With the study of a defect in HSE06 (with r²SCAN+rVV10's lattice and size correction), we obtain for a W atom occupying a Sn lattice site in SnCd<sub>2</sub>SiAs<sub>4</sub> in I-4, #82 a HSE06 donor ionization energy of 0.36 eV and a deepest defect energy level above the VBM or below the CBM, whichever is closer (DFT-HSE06) of 0.36 eV.

With the study of a defect in HSE06 (with r²SCAN's lattice and size correction), we obtain for a Nb atom occupying a La lattice site in C-type lanthanum(III) oxide a HSE06 donor ionization energy of 0.87 eV, an acceptor transition level of the defect above the valence band maximum (HSE06) of 4.44 eV and a deepest defect energy level above the VBM or below the CBM, whichever is closer (DFT-HSE06) of 1.22 eV.

With the study of a defect in HSE06 (with r²SCAN's lattice and size correction), we obtain for Cl on O's site in Ba2Nb2O7 in C2/m a HSE06 donor ionization energy of 2.00 eV, an acceptor transition level of the defect above the valence band maximum (HSE06) of 4.94 eV and a deepest defect energy level above the VBM or below the CBM, whichever is closer (DFT-HSE06) of 2.00 eV.

Calculations on an Al atom occupying a Zn lattice site in Zn<sub>3</sub>Se<sub>2</sub>S in Cc, #9 with a hydrogen-like model (on r²SCAN's band mass) (remark: a hydrogen-like estimate) yield a HSE06 donor ionization energy of 0.03 eV and a deepest defect energy level above the VBM or below the CBM, whichever is closer (DFT-HSE06) of 0.03 eV.

With the study of a defect in HSE06 (with r²SCAN's lattice and size correction), we obtain for a Te atom occupying a Ta lattice site in YTa<sub>3</sub>N<sub>6</sub> (yttrium tantalum nitride) in P2<sub>1</sub>/m, #11 a HSE06 donor ionization energy of 0.11 eV, an acceptor transition level of the defect above the valence band maximum (HSE06) of 1.23 eV and a deepest defect energy level above the VBM or below the CBM, whichever is closer (DFT-HSE06) of 0.11 eV.

With the study of a defect in HSE06 (with r²SCAN's lattice and size correction), we obtain for a Cr atom occupying an Y lattice site in Y<sub>5</sub>ScN<sub>6</sub> (yttrium scandium nitride) in C2/m, #12 a HSE06 donor ionization energy of 0.90 eV and a deepest defect energy level above the VBM or below the CBM, whichever is closer (DFT-HSE06) of 0.17 eV.

Calculations on a Ni atom occupying a Mg lattice site in ordered Mg<sub>0.125</sub>Cd<sub>0.875</sub>O in P3m1, #156 with the study of a defect in HSE06 (with r²SCAN's lattice and size correction) yield a HSE06 donor ionization energy of 0.34 eV and a deepest defect energy level above the VBM or below the CBM, whichever is closer (DFT-HSE06) of 0.34 eV.

Calculations on Te on P's site in P4O3S6 in P21/m with the study of a defect in HSE06 (with r²SCAN+rVV10's lattice and size correction) yield a HSE06 donor ionization energy of 2.54 eV, an acceptor transition level of the defect above the valence band maximum (HSE06) of 2.42 eV and a deepest defect energy level above the VBM or below the CBM, whichever is closer (DFT-HSE06) of 1.78 eV.